When calcium replacing potassium in alpha-potassium hydrogen difluoride in I4/mcm, No. 140 (in the growth environment that most promotes this defect) is calculated with r2SCAN with HSE06 band edges (remark: further charges may be stable), the charge-state +1 formation energy (E$_F$ at the VB maximum) is -4.22 eV and the charge-state 0 formation energy (E$_F$ at the VB maximum) is 4.40 eV.

When Be vacancy in BeZnGe2As4 in I-4 (in the growth that favours it most) is calculated with r2SCAN with HSE06 band edges, the charge-state 0 formation energy (E$_F$ at the VB maximum) is 2.17 eV, the charge-state -1 formation energy (E$_F$ at the VB maximum) is 2.20 eV and the charge-state -2 formation energy (E$_F$ at the VB maximum) is 2.30 eV.

We ran r2SCAN with HSE06 band edges on an iridium vacancy in monoclinic Ir1 P1 Sb1 in P2$_1$/c, No. 14 (in the growth environment that most promotes this defect) (remark: further charges may be stable) and found that its charge-state 0 formation energy (E$_F$ at the VB maximum) is 4.19 eV, its charge-state -1 formation energy (E$_F$ at the VB maximum) is 4.96 eV and its charge-state -2 formation energy (E$_F$ at the VB maximum) is 5.92 eV.

When a silver vacancy in orthorhombic Ag2 Bi1 O3 in Pnn2, No. 34 (4c site (0.03, 0.25, 0), in equilibrium with the host's decomposition products) is calculated with r2SCAN with HSE06 band edges, the charge-state +1 formation energy (E$_F$ at the VB maximum) is 2.09 eV, the charge-state 0 formation energy (E$_F$ at the VB maximum) is 1.36 eV and the charge-state -1 formation energy (E$_F$ at the VB maximum) is 1.40 eV.